Calculated properties

* rhombohedral Ta2Co3Cu intermetallic [R-3m]: r2SCAN volume 13 Å³/atom
* cubic LiHfPd2 intermetallic [Fm-3m]: r2SCAN-L volume 16 Å³/atom
* rhombohedral PbGe3S2Te2 [R-3m]: MACE-MPA-0 (machine-learned potential) volume 25 Å³/atom
* orthorhombic MnFe8Pt3 intermetallic [Pmmm]: HSE06 (remark: not the ground state; doubtful: it relaxed to a cell whose proportions differ from the given one's by over 8%) volume 14 Å³/atom